First-principles data

| compound | symmetry | method | theoretical electronic band gap [eV] |
|---|---|---|---|
| Sn4ZnSe2Te3 | R3m | evGW0@r2SCAN | 0.40 |
| ordered Cd0.25Hg0.25Zn0.5S | Ama2 | hybrid DFT (HSE06) | 2.04 |